- CH3Cl (P2_1/c): HSE06+D3(BJ) (remark: doubtful: it includes the strain energy of another functional's geometry) heat of formation -0.31 eV atom⁻¹
- PdAuCu3In (P3m1): RPA@r2SCAN heat of formation -0.18 eV atom⁻¹
- Pb4Po3Te (Pm-3m): PET-MAD-S 1.6 (machine-learned potential) heat of formation -0.34 eV atom⁻¹
- C26H10N4Te4 (P-1): rVV10 heat of formation 0.20 eV atom⁻¹